| compound | case | theory | remark | result |
|---|---|---|---|---|
| the aqueous equilibrium [Mg(C4H4O6)(H2O)5] ⇌ [Mg(C4H3O6)(H2O)4]⁻ + H2O + H⁺ | ligand, in any protonation state: L-tartrate | PBE0-D3(BJ)/SMD//B3LYP-D4 with 12 explicit outer waters | the same calculation in ωB97M-V/SMD missed its lab check; the method's mean absolute error on like measurements is 2.2 log units | pKa at 25 °C 8.2 |
| the aqueous equilibrium [TiF(H2O)5]²⁺ ⇌ [TiF(OH)(H2O)4]⁺ + H⁺ | - | ωB97M-V/SMD//B3LYP-D4 with no outer waters and a literature proton hydration energy | this method missed its lab check; the method's mean absolute error on like measurements is 4.1 log units | pKa at 25 °C 0.3; standard Gibbs energy of reaction at 25 °C 1.7 kJ/mol |
| the aqueous equilibrium [Mn(C4H5O6)(H2O)4]⁺ ⇌ [Mn(C4H4O6)(H2O)3] + H2O + H⁺ | ligand, in any protonation state: L-tartrate | LC-ωPBE-D3(BJ)/SMD//B3LYP-D4 with no outer waters and a literature proton hydration energy | the same calculation in ωB97M-V/SMD missed its lab check; the method's mean absolute error on like measurements is 4.1 log units | pKa at 25 °C 1.1 |
| acid ionization [As(C2H3O2)(OH)2](aq) ⇌ H⁺(aq) + [AsO(C2H3O2)(OH)]⁻(aq) | ligand, in any protonation state: acetate | ωB97M-V/C-PCM//B3LYP-D4 with no outer waters and a literature proton hydration energy | the same calculation in ωB97M-V/SMD missed its lab check | pKa at 25 °C 10.2 |
| proton dissociation step [Y(C6H5O2)(H2O)6]^2+ <=> [Y(C6H4O2)(H2O)6]^+ + H^+ in water | ligand, in any protonation state: catecholate | ωB97M-V/SMD//B3LYP-D4 with 12 explicit outer waters | this method missed its lab check; the method's mean absolute error on like measurements is 1.6 log units | pKa at 25 °C 5.3; standard Gibbs energy of reaction at 25 °C 30.3 kJ/mol |
| dissociation of [In(C3H4N2)2(H2O)4]³⁺ into [In(C3H4N2)2(OH)(H2O)3]²⁺ and H⁺ in water | ligand, in any protonation state: pyrazole | ωB97M-V/C-PCM//B3LYP-D4 with no outer waters and a literature proton hydration energy | the same calculation in ωB97M-V/SMD missed its lab check | pKa at 25 °C -6.6 |
| the aqueous equilibrium [Ge(C2H3O2)(C2H4O2)(OH)3] ⇌ [Ge(C2H3O2)2(OH)3]⁻ + H⁺ | ligand, in any protonation state: acetate | DLPNO-CCSD(T)/CBS//B3LYP-D4 plus ωB97M-V/SMD solvation with no outer waters and a literature proton hydration energy | the same calculation in ωB97M-V/SMD missed its lab check; the method's mean absolute error on like measurements is 4.4 log units | pKa at 25 °C 1.6 |
| the aqueous equilibrium [Au(NO3)(H2O)3]²⁺ ⇌ [Au(NO3)(OH)(H2O)2]⁺ + H⁺ | ligand, in any protonation state: nitrate | ωB97M-V/SMD//B3LYP-D4 with no outer waters and a literature proton hydration energy | this method missed its lab check; the method's mean absolute error on like measurements is 4.1 log units | pKa at 25 °C -16.3; standard Gibbs energy of reaction at 25 °C -93.3 kJ/mol |
| acid dissociation [Y(NO3)(H2O)7]²⁺ ⇌ [Y(NO3)(OH)(H2O)5]⁺ + H2O + H⁺ in water | ligand, in any protonation state: nitrate | LC-ωPBE-D3(BJ)/SMD//B3LYP-D4 with no outer waters and a literature proton hydration energy | the same calculation in ωB97M-V/SMD missed its lab check; the method's mean absolute error on like measurements is 4.1 log units | pKa at 25 °C 6.9 |
| the aqueous equilibrium [Ce(C5H7O2)(H2O)6]³⁺ + H2O ⇌ [Ce(C5H7O2)(OH)(H2O)6]²⁺ + H⁺ | ligand, in any protonation state: acetylacetonate | PBE0-D3(BJ)/SMD//B3LYP-D4 with 12 explicit outer waters | the same calculation in ωB97M-V/SMD missed its lab check; the method's mean absolute error on like measurements is 2.2 log units | pKa at 25 °C 4.5 |
| acid ionization [Sn(C2O4)(OH)2(H2O)2](aq) ⇌ H⁺(aq) + [Sn(C2O4)(OH)3(H2O)]⁻(aq) | ligand, in any protonation state: oxalate | PBE0-D3(BJ)/SMD//B3LYP-D4 with 12 explicit outer waters | the same calculation in ωB97M-V/SMD missed its lab check; the method's mean absolute error on like measurements is 2.2 log units | pKa at 25 °C 0.6 |
| ionization equilibrium [AsO2(H3SiO4)(OH)]⁻ ⇌ H⁺ + [AsO3(H3SiO4)]²⁻ in water | ligand, in any protonation state: silicate | PBE0-D3(BJ)/SMD//B3LYP-D4 with no outer waters and a literature proton hydration energy | the same calculation in ωB97M-V/SMD missed its lab check; the method's mean absolute error on like measurements is 4.1 log units | pKa at 25 °C 13.4 |
| acid-base equilibrium Ba(HO2)(H2O)8⁺ = Ba(HO2)(OH)(H2O)5⁰ + 2 H2O + H⁺ in aqueous medium | ligand, in any protonation state: peroxide | r²SCAN-D4/SMD//B3LYP-D4 with 12 explicit outer waters | the same calculation in ωB97M-V/SMD missed its lab check; the method's mean absolute error on like measurements is 2.6 log units; a species may have a lower form | pKa at 25 °C 13.3 |
| the aqueous equilibrium [Ba(C2HO4)(H2O)7]⁺ + H2O ⇌ [Ba(C2O4)(H2O)8] + H⁺ | ligand, in any protonation state: oxalate | PBE0-D3(BJ)/SMD//B3LYP-D4 with 12 explicit outer waters | the same calculation in ωB97M-V/SMD missed its lab check; the method's mean absolute error on like measurements is 2.2 log units | pKa at 25 °C 3.1 |